Calculated properties

- NiPd₃Fe₂, film, in (100) orientation,, about 12 Å thick ({112} on the underlying tetragonal axes), with Co for the outermost Fe: DFT (PBEsol) work function 4.52 eV
- Cu₆Mg₆Ca in C2/m, Cu-site Mn (site 2 of 2), 1 in 12: r2SCAN meta-GGA density of states within about 0.4 eV of the Fermi level 0.419 states/eV per atom, spin polarisation near the Fermi level -6.45 %, net spin moment of the cell 3.701 μB, largest spin moment on one atom 4.014 μB
- YHBrI, neutral Br-site vacancy in a sheet, 36-atom cell: HSE06 hybrid DFT (remark: doubtful) electron affinity 3.04 eV
- ordered In₀.₅Ga₀.₅S₀.₅Te₀.₅, two-dimensional structure: HISS (remark: doubtful) electron affinity 4.68 eV
- (1 1 0)-oriented Zn₄AuPt₃ surface in P4/mmm, 4.0 Å film: HISS (remark: doubtful: it includes the strain energy of another functional's geometry) surface energy 1.58 J/m2
- monoclinic TaLaO₄, O-site C (site 4 of 4), 1 in 16: r2SCAN meta-GGA substitution energy 8.44 eV
- (0 1 0)-oriented Ni₂WTiSi₂ surface in P2₁/m, 5.4 Å film: r2SCAN meta-GGA work function 4.81 eV
- Co6Al5Ge in Cmmm, (010) surface, 18.0 Å film: r2SCAN meta-GGA density of states within about 0.2 eV of the Fermi level 0.385 states/eV per atom, spin polarisation near the Fermi level 25.51 %, largest spin moment on one atom 1.123 μB
- Al₆PAs₃Sb₂ in Pm, Al-site Sn (site 2 of 6), 8.33% Sn: HSE06 hybrid DFT calculated widest gap near the Fermi level 0.913 eV, calculated gap between filled and empty levels 0.000 eV
- In₄YLa₃ in P4/mmm: r2SCAN+SOC density of states within about 0.4 eV of the Fermi level 0.616 states/eV per atom
- TaNb4Se2S2 in C2/m, neutral S interstitial, 27-atom cell: r2SCAN+SOC density of states within about 0.4 eV of the Fermi level 0.471 states/eV per atom
- Au₇Pt in Fm3̄m, neutral antisite Au on the Pt sublattice, 32-atom cell, Au-rich: r2SCAN+SOC (remark: doubtful: it includes the strain energy of another functional's geometry) formation energy -0.04 eV
- (112̄0)-oriented Ca₂NCl surface in P6₃/mmc, 7.2 Å film: r2SCAN meta-GGA ionization potential 3.06 eV
- WCaO₄ in I4₁/a, Ca-site Y, 12.5% Y: optB88-vdW net spin moment of the cell 1 μB, largest spin moment on one atom 0.267 μB
- ZrPbK₂Te₄ in P2/m, neutral Pb-site vacancy, 32-atom cell, from the pure elements: r2SCAN meta-GGA (remark: doubtful) formation energy 2.64 eV
- Ru4RhAl5 in P4/mmm: r2SCAN meta-GGA formation energy -0.82 eV/atom
- ordered LaP₀.₈As₀.₂ in Immm: DFT (PBEsol) volume 27.1 Å³/atom
- BaBi4O6Br2 in I4/mmm, neutral O vacancy (next to 4 Bi), 26-atom cell: r2SCAN meta-GGA density of states within about 0.4 eV of the Fermi level 0.176 states/eV per atom
- (1 1 0)-oriented CaSiN₂ surface in I4̄2d, 9.2 Å film: DFT (PBEsol) surface energy 1.61 J/m2
- MgGe₂I₆ in C2/m: rSCAN (remark: doubtful: it includes the strain energy of another functional's geometry) formation energy -0.76 eV/atom
- (112̄0)-oriented BiZnFr surface in P6̄m2, 7.0 Å film: r2SCAN meta-GGA surface energy 0.25 J/m2
- Al₂CaS₂Se₂ in Cccm, neutral Se-site vacancy, 56-atom cell, from the pure elements: DFT (PBEsol) formation energy 3.18 eV
- SnPtRuSc in I4̄m2, neutral antisite Pt on the Sn sublattice, 32-atom cell, from the pure elements: TPSS (remark: doubtful: it includes the strain energy of another functional's geometry) formation energy 0.91 eV
- ordered NaBr₀.₂₅Cl₀.₇₅ in Pm3̄m: rev-vdW-DF2 volume 23.1 Å³/atom